Crystal	Symmetry	Method	Remark	Formation energy [eV atom⁻¹]
Mn5FeCo6	No. 65	r2SCAN+rVV10	doubtful: it includes the strain energy of another functional's geometry	-0.2